Computed values

barium gallium selenide (Ba$_{2}$GaSe) [Cmcm] | TASK | near-Fermi-level density of states (DOS, window half-width ≈ 0.2 eV) 0.456 states/eV per atom
Pd13Sn2 [P-1], neutral Sn vacancy, 30-atom cell | HSE03 | near-Fermi-level density of states (DOS, window half-width ≈ 0.4 eV) 0.914 states/eV per atom
barium molybdenum fluoride (BaMo$_{2}$F$_{8}$) [Immm], (010)-oriented surface, film thickness 12.5 Å | WC (remark: not the ground state) | magnetic moment per atom 0.55 μ_B/atom
lanthanum vanadium oxide (LaVO$_{3}$), slab cut parallel to the (100) plane, approximately 8 Å thick, with S on the outermost O sites | r2SCAN | IP 5.62 eV
niobium germanide (Nb$_{8}$Ge) [Fmmm], neutral niobium vacancy (VNb) (next to 1 Ge and 13 Nb), 36-atom supercell | PBEsol | near-Fermi-level density of states (DOS, window half-width ≈ 0.4 eV) 1.007 states/eV per atom
MgLaCuGa [F-43m], neutral Ga-on-Mg antisite, 32-atom cell | r²SCAN+SOC | near-Fermi-level density of states (DOS, window half-width ≈ 0.4 eV) 0.414 states/eV per atom
TaPt8 [I4/mmm] | EAM (force field) | lowest zone-center optical phonon frequency (negative if imaginary) 76.49 cm⁻¹
Ga$_{2}$InAlPSb$_{3}$ [Pm], zinc substitutional on gallium (ZnGa) (next to 2 P and 2 Sb), 1 in every 8 substituted | LDA | calculated energy gap between occupied and unoccupied states 0.000 eV
strontium bismuth sulfide (Sr$_{3}$BiS$_{4}$) [I4/mmm], neutral sulfur vacancy (VS) (next to 1 Bi and 5 Sr), 32-atom supercell | r2SCAN | near-Fermi-level density of states (DOS, window half-width ≈ 0.4 eV) 0.275 states/eV per atom
zinc selenide (ZnSe) [R3m], (11-20)-oriented surface, film thickness 10.0 Å | r²SCAN+SOC (remark: doubtful: it includes the strain energy of another functional's geometry) | E$_{surf}$ 0.40 J/m² [measured: ZnSe (F-43m): surface energy 0.6 J/m² ((110) face, fracture energy, fracture experiments)]
Ti2TaCo3 [Imma], (001) surface, 17.6 Å film | MGGAC | electron work function 4.53 eV
W-Ru-Cu-Ni compound W$_{2}$Ru$_{2}$CuNi$_{3}$ [Fmmm] | r2SCAN | mean nearest-neighbour (NN) distance of copper for a coordination number of 12 2.618 Å
SrAuBi [P63/mmc] | HSE06 | calculated energy gap between occupied and unoccupied states 0.066 eV
α-SnO [P4/nmm], Fe substituting for Sn, 1 in 16 | HSE06 (remark: doubtful: it includes the strain energy of another functional's geometry) | ΔE$_{sub}$ -0.29 eV
Ba2HfNbO6 [I4/mmm], Se_{O} defect, 1 in 18 | r²SCAN-L | near-Fermi-level density of states (DOS, window half-width ≈ 0.4 eV) 0.279 states/eV per atom
La-Y-In compound LaYIn$_{6}$ [P4/mmm] | PBEsol | near-Fermi-level density of states (DOS, window half-width ≈ 0.4 eV) 0.455 states/eV per atom